Computed values

| Compound | Symmetry | System | Functional | Remark | Result | measured |
|---|---|---|---|---|---|---|
| CaRhPdGe₂ | I4̄m2 | - | hybrid DFT (HSE06) | - | DOS within ~0.2 eV of EF 0.449 states/eV per atom | - |
| SrFe₂Se₄ | I4/m | ε_biax = +2.4% in the (001) plane | DFT-PBEsol | - | DOS within ~0.2 eV of EF 0.710 states/eV per atom; spin polarization around the Fermi energy -31.90 %; max. atomic spin moment ms 0.577 μ_B; strain energy 5.673 meV/atom; average in-plane stress (σxx + σyy)/2 (tensile > 0) 1.782 GPa | - |
| Cd₃ZnS₃Te | P3m1 | pressure: 4 GPa | hybrid DFT (HSE06) | - | theoretical minimum direct energy gap 0.679 eV | - |
| Ti₄RuAu | P4/mmm | [001] axis strained uniaxially by +3.6% | MS-PBEl | - | atomic volume 16.3 Å3/atom | - |
| Nb₃Au | Pm3̄n | ε_biax = -1.2% in the (001) plane | SevenNet-l3i5 (machine-learned potential) | - | strain energy 4.600 meV/atom; average in-plane stress (σxx + σyy)/2 (tensile > 0) -3.433 GPa | - |
| CS₂ | Cmce | pressure: 0.5 GPa | HSE06+D3 | - | theoretical band gap Eg 4.01 eV | - |
| SrCaP₄ | C2 | - | DFT (r2SCAN) | - | density ρ 3.101 g/cm^3; average distance from each atom to its closest neighbor 2.437 Å; unit-cell parameter a 6.740 Å; b-axis length 5.487 Å; c 7.606 Å; interaxial angle β in the conventional cell 106.7 degrees | - |
| VCu3 | P63/mmc | on the lattice of VPd3 | DFT (r2SCAN) | - | DOS within ~0.2 eV of EF 0.879 states/eV per atom; spin polarization around the Fermi energy 45.44 %; polycrystalline shear modulus in the Voigt-Reuss-Hill approximation 28.25 GPa; Young's modulus (Voigt–Reuss–Hill average) 73.34 GPa; elastic constant C11 98.47 GPa; elastic constant C12 57.78 GPa | - |
| W₄S₃Se₅ | Pm | ε_biax = -1.6% in the (001) plane | GFN1-xTB (tight binding) | doubtful: it relaxed to a cell whose proportions differ from the given one's by over 8% | theoretical band gap Eg 1.42 eV | - |
| PbGe₁₁Si₂ | R3m | - | PET-OMat-S (machine-learned potential) | - | E_form 0.08 eV/atom | - |
| Zr₃In₂ | R3̄m | pressure: 2 GPa | DFT-PBEsol | - | theoretical band gap Eg 0.00 eV | - |
| TaSn₂ | P6₄22 | - | DFT (LDA) | doubtful: it includes the strain energy of another functional's geometry | structural energy difference relative to the Fddd form 100.0 meV/atom | - |
| PbSi₂C₂ | R3m | - | hybrid DFT (HSE06) | doubtful: it includes the strain energy of another functional's geometry | E_form 0.53 eV/atom | - |
| Sc₆GaAl | P6̄m2 | - | DFT-PBEsol | - | DOS within ~0.2 eV of EF 1.569 states/eV per atom | - |
| scheelite-type BaWO4 | I41/a | +4.5% shear strain between [001] and [110] | DFT-PBEsol | - | theoretical minimum direct energy gap 4.644 eV | - |
| Mg₂Sc₆O | Fm3̄m | pressure: 1.5 GPa | DFT (LDA) | - | DOS within ~0.2 eV of EF 1.052 states/eV per atom | - |
| Li | I4/mmm | - | DFT (LDA) | - | DOS within ~0.4 eV of EF 0.473 states/eV per atom; polycrystalline shear modulus in the Voigt-Reuss-Hill approximation 5.20 GPa; Young's modulus (Voigt–Reuss–Hill average) 13.99 GPa; elastic constant C11 30.48 GPa; elastic constant C12 2.37 GPa; elastic constant C13 12.44 GPa | Li (bcc, Im-3m): shear modulus 4.3 GPa; Li (phase not stated): Young's modulus 11.5 GPa (83 K, low reliability) |
| CdZn₃Se₃Te | R3m | - | PET-OMAD-S (machine-learned potential) | - | E_form -0.56 eV/atom | - |
| Fe₈Al₃ | R3̄m | FM spin arrangement | OFR2 | - | E_form -0.21 eV/atom | - |
| TiSn₂S₆ | P3̄1m | same cell size and shape as HfSn₂S₆ | hybrid DFT (HSE06) | - | theoretical band gap Eg 0.97 eV | - |
| lapieite (CuNiSbS₃) | - | ε_biax = -0.5% in the (001) plane | DFT (r2SCAN) | - | distance from Cu to its farthest first-shell neighbor 2.278 Å; out-of-plane strain ε⊥ for the (001) orientation 0.391 % | - |
| Co₃Cu₃Sn₂ | Pmmm | - | DFT-PBEsol | without LO-TO splitting | maximum zone-center phonon frequency (no LO-TO splitting) 244 cm^-1 | - |
| C₃H₆N₆O₅ | P2₁/c | pressure: 6 GPa | optB88-vdW | - | conduction-band effective mass 4.86 m_0 | - |
| Li₃AgLu₄Te₈ | P3̄m1 | - | DFT (LDA) | - | E_form -1.14 eV/atom | - |
| TaNb₅Mo₆ | Immm | ε_biax = -1.5% in the (100) plane | DFT (r2SCAN) | - | atomic volume 16.5 Å3/atom | - |
| SnSiCo6Ge4 | P6/mmm | - | rVV10 | doubtful | DOS within ~0.4 eV of EF 0.544 states/eV per atom | - |
| V3CrN4 | R-3m | - | DFT-PBEsol | doubtful | net magnetization 0.25 μB per atom | - |
| AgCuAl₂S₄ | I4̄2m | pressure: 10 GPa | DFT-PBEsol | - | mh* (harmonic average over directions) 0.538 m_0 | - |
| Ni₂CoSn | F4̄3m | - | BEEF-vdW | - | DOS within ~0.2 eV of EF 1.490 states/eV per atom; average vF 2.090 10⁵ m/s; spin polarization around the Fermi energy -58.87 %; max. atomic spin moment ms 1.050 μ_B | - |
| Mo₄Zr | I4/m | - | SG4 | - | DOS within ~0.2 eV of EF 0.547 states/eV per atom | - |
| CuMoF6 | P3 | - | N12 | doubtful | net magnetization 0.04 μB per atom | - |
| InGa₃BAs₅ | R3m | pressure: 8 GPa | mBEEF | - | atomic volume 20.2 Å3/atom | - |